Simulation summary

Pb$_{4}$Se$_{5}$Sr(010) [Immm], t$_{film}$ = 12.2 Å by HSEsol => electron affinity (EA) 3.14 eV
palmierite-type O$_{8}$Sr$_{3}$V$_{2}$, S incorporated on the O sublattice (5-fold site), 1 out of 32 by HISS => calculated maximum bandgap in the neighbourhood of the Fermi energy 5.114 eV, calculated gap between the highest occupied and lowest unoccupied levels 5.114 eV; vs lab value: undoped O8Sr3V2 (rhombohedral, R-3m): optical gap 3.85 eV (fundamental absorption boundary, optical absorption)
Nb$_{3}$W(0001) [R-3m], t$_{film}$ = 4.6 Å by HSE06 => density of states within about 0.2 eV of the Fermi energy 0.891 states/eV per atom
AgCu$_{3}$ [P4/mmm], neutral Ag vacancy defect, Cu-rich environment, 32 atoms per supercell by r²SCAN => E$_{form}$ 1.08 eV
BaGe$_{3}$Sr(001) [Cmcm], t$_{film}$ = 10.5 Å by r²SCAN => density of states within about 0.2 eV of the Fermi energy 0.384 states/eV per atom
BiFS [P3m1], two-dimensional structure, 2-layer-thick film by rev-vdW-DF2 (remark: doubtful) => electron affinity (EA) 5.99 eV
CrSb$_{3}$Se$_{8}$ [R-3m] by r²SCAN+rVV10 => ρ 5.709 g/cm3, mean NN distance 2.623 Å, lattice parameter a 7.567 Å, cell parameter along the c axis 18.46 Å, Se–neighbour distance averaged over the 3 closest atoms 2.687 Å
CoPdSi [P4/nmm], Ga incorporated on the Si sublattice, 1 out of 8 by PBEsol+DMFT => largest persistent d-electron local moment in the paramagnet 0.528 μ_B, largest instantaneous d-electron local moment 1.448 μ_B
BaInPd(001) [C2/m], t$_{film}$ = 11.4 Å by HSE06 => density of states within about 0.2 eV of the Fermi energy 0.490 states/eV per atom
Au$_{3}$Sc(100) [Pmmn], t$_{film}$ = 4.8 Å by HSE03 => density of states within about 0.2 eV of the Fermi energy 0.338 states/eV per atom
GeO$_{4}$Si [I-4] by r²SCAN => lattice parameter a 4.961 Å, cell parameter along the c axis 7.441 Å
Pd$_{3}$Se$_{2}$Tl$_{2}$ [R-3m], Te incorporated on the Se sublattice, 1 out of 8 by PBEsol => density of states within about 0.4 eV of the Fermi energy 0.493 states/eV per atom
Co$_{7}$Pt [Fm-3m] by r²SCAN => lattice parameter a 7.181 Å
SrPdAg4 [F-43m] by HSE06 (remark: doubtful: the average over energy may be far from the value at the Fermi level itself, and can even change the other way) => density of states within about 0.4 eV of the Fermi energy 0.251 states/eV per atom
GeTiTe3 [R-3] by MS-PBEl => magnetic moment 0.11 μB per atom
Cr$_{4}$V$_{5}$(110) [I4/mmm], t$_{film}$ = 12.3 Å by LDA => density of states within about 0.2 eV of the Fermi energy 1.056 states/eV per atom
As$_{2}$Pd$_{7}$Sb$_{2}$Zn(001) [I4/mmm], t$_{film}$ = 14.9 Å by GAM => work function φ 4.51 eV
ilmenite-type CuVO3 [R-3], Ag substituting for V, 1 in 8 by r²SCAN (remark: doubtful: the moment doesn't fit the electron count, so bands are partly filled on this k-mesh) => total spin magnetic moment of the cell 0.891 μ_B, maximum local spin moment 0.495 μ_B
IrLaPRhSn [P4/nmm] by PBEsol => atomic volume 18.4 Å³/atom
Ag$_{2}$AuPt(11-20) [P-6m2], t$_{film}$ = 7.0 Å by LDA (remark: doubtful: it includes the strain energy of another functional's geometry) => specific surface energy 1.89 J/m^2
Ir$_{2}$PdSi$_{2}$ [P4/mbm], neutral Si vacancy defect, 40-atom supercell, referenced to the pure elements by HSE06 (remark: doubtful: it includes the strain energy of another functional's geometry) => E$_{form}$ 2.82 eV
Au$_{2}$InSb [R-3m] by r²SCAN => atomic volume 22.9 Å³/atom
NiAs-type IrSn, Co incorporated on the Sn sublattice, x_Co = 16.7% by optB88-vdW => density of states within about 0.4 eV of the Fermi energy 0.723 states/eV per atom, spin polarization ratio near the Fermi energy -27.47 %, total spin magnetic moment of the cell 2.674 μ_B, maximum local spin moment 1.986 μ_B
TaAlN2 [P3m1], (11-20) surface, 6.2 Å film by HSEsol => ionization potential (IP) 3.96 eV
SnGe3 [Cmcm], (001) surface, 8.3 Å film, hydrogen-capped by MACE-MPA-0 (machine-learned potential) => γ (relative to bulk and molecular H$_{2}$) 0.339 J/m^2
Al$_{9}$Ga$_{12}$Ge$_{2}$P$_{19}$ [P3], two solute atoms far from each other by r²SCAN => lattice parameter a 10.27 Å, cell parameter along the c axis 9.506 Å, minimum Ge–Ge separation 6.725 Å
Ba2Pt5Si [I4mm], Pb substituting for Si, 1 in 4 by MS1 => density of states within about 0.4 eV of the Fermi energy 0.384 states/eV per atom
CoMnP$_{6}$ [C2/m], neutral Co antisite on the Mn site, supercell of 32 atoms by r²SCAN => density of states within about 0.4 eV of the Fermi energy 0.208 states/eV per atom, spin polarization ratio near the Fermi energy -86.51 %, total spin magnetic moment of the cell 5.782 μ_B, maximum local spin moment 2.185 μ_B
C$_{3}$Sc$_{2}$W$_{2}$ [P-1], Ta incorporated on the W sublattice, 1 out of 10 by HSE06 => density of states within about 0.4 eV of the Fermi energy 0.236 states/eV per atom
Mo$_{3}$N$_{4}$Ti [P6$_{3}$/mmc], C incorporated on the N sublattice (next to 6 Mo), x_C = 12.5% by r²SCAN => density of states within about 0.4 eV of the Fermi energy 0.414 states/eV per atom
Cr$_{6}$Ti$_{7}$(10-11) [R-3m], t$_{film}$ = 12.3 Å by LDA => work function φ 3.65 eV
vysotskite (PdS) [P4$_{2}$/m], Mo incorporated on the Pd sublattice (site 3 of 3), 1 out of 16 by BLYP (remark: doubtful: it includes the strain energy of another functional's geometry) => substitutional energy 0.92 eV